Simulation summary

Ni$_{3}$Hg$_{4}$Ag$_{2}$F$_{30}$ (space group #148) by r²SCAN+rVV10 => net magnetization 0.00 μB per atom
(112)-oriented RbBa$_{2}$O$_{5}$P surface (space group #140) by r²SCAN (remark: about 0.4 eV more on a face of like energy) => depth of the valence band maximum below the vacuum level in semilocal DFT 2.27 eV, CBM depth below vacuum (semi-local functional) -1.09 eV